{"formula": "Cr3Tc2C4", "sg": "R3m, No. 160", "case": "(01-15) surface plane, no spin", "xc": "r²SCAN", "surface energy [J/m²]": 3.3}